When Br in place of one Si atom 2.7 Å below the Si-terminated hexagonal MoSi2(10-11) surface is calculated with rev-vdW-DF2 (remark: this method missed its lab check on pure metals; metastable, as a structure with a displaced host atom lies lower), the substitution energy (Br taken from gaseous HBr minus ½ H2, Si returned to solid Si) is 3.45 eV and the segregation energy (from the like site 4.5 Å deep, negative if this site is favored) is -0.60 eV. When an Mo adatom at a close-packed step on Mo(110) with Ta at alternate step-edge sites is calculated with r²SCAN+rVV10 (remark: this method missed its lab check on metal adatoms; the slab's magnetism may be an artefact; the added element's arrangement is assumed), the adsorption energy at the step's foot, from the free atom (negative if bound) is -5.551 eV. We ran HSE06+rVV10 on r²SCAN+rVV10 geometries on one Y atom on free-standing monolayer 1H-MoSe2 with one Mo vacancy (remark: not checked against measurements; a trap on the path costs more to leave; leaving the opening costs more; this method shows no barrier at that structure) and found that its barrier to pass through the sheet from where it lands is -0.02 eV. We ran r²SCAN ΔSCF on r²SCAN+rVV10 geometries on a Cl atom (in Cl2HHfO; bonded to Hf; accepting an H bond from O; Cl-Hf 2.46 Å) of the adsorbed product of the step O-HfCl3* + H2O → O-HfCl2(OH)* + HCl (earlier: HfCl4 binds at O-H and loses Cl as HCl) on hydroxylated α-Al$_2$O$_3$(0001) termination with 15.3 μ-OH/nm² (adsorbate coverage of 0.73 per nm²) (remark: not checked against measurements; the product may have lower forms) and found that its core-level Cl 2p3/2 binding-energy shift (relative to Cl bonded to Hf in gaseous HfCl4) is -3.57 eV, its initial-state part of the Cl 2p3/2 shift (relative to Cl bonded to Hf in gaseous HfCl4) is -2.77 eV and its final-state (screening) part of the Cl 2p3/2 shift (relative to Cl bonded to Hf in gaseous HfCl4) is -0.80 eV. When the reaction CHCC(CH)CHC* → CHCCHC* + CHC* on Ru(10-15) is calculated with harmonic transition-state theory on optB88-vdW//rev-vdW-DF2 (remark: the same calculation in rev-vdW-DF2 missed its lab check on barriers), the log10 of the forward rate constant in s⁻¹ (200 °C) is 9.0, the log10 of the forward rate constant in s⁻¹ (300 °C) is 9.7, the log10 of the forward rate constant in s⁻¹ (400 °C) is 10.3 and the log10 of the backward rate constant in s⁻¹ (300 °C, per site at unit coverages) is 1.0. When gaseous Fe(CO)3(NH3) (name: amminetricarbonyliron) is calculated with binary-encounter-Bethe (BEB) theory on Hartree-Fock orbitals with an ωB97M-V threshold (remark: not checked against measurements; Hartree-Fock's electronic state may differ from DFT's), the total electron-impact ionization cross section at 50 eV is 12.2 Å², the total electron-impact ionization cross section at 70 eV is 13.7 Å², the total electron-impact ionization cross section at 100 eV is 14.1 Å², the total electron-impact ionization cross section at 200 eV is 12.2 Å², the total electron-impact ionization cross section at 500 eV is 7.77 Å² and the total electron-impact ionization cross section at 1000 eV is 4.88 Å². We ran PBEsol on Al at a Ni site of the [$\bar{1}$11] Σ7 (321) symmetric tilt grain boundary in NiAl with the CsCl structure (interface area per antisite atom A = 0.92 nm²) (remark: not checked against measurements) and found that its segregation energy from a substitutional site in bulk NiAl (negative if bound) (most stable site) is -0.94 eV. We ran ωB97M-V/SMD//B3LYP-D4 on SiH$_2$(SiH$_3$)-Br + OH⁻ (Si-Br cleavage in water, cluster model of halogen-etched Si) (explicit solvation by 3 extra waters, 1 molar etchant, direct channel, not via an adduct) (remark: this method missed its lab check) and found that its electronic energy of the reactant complex relative to the separated reactants is -21.7 kJ/mol and its electronic energy of the product complex relative to the separated reactants is -171.9 kJ/mol.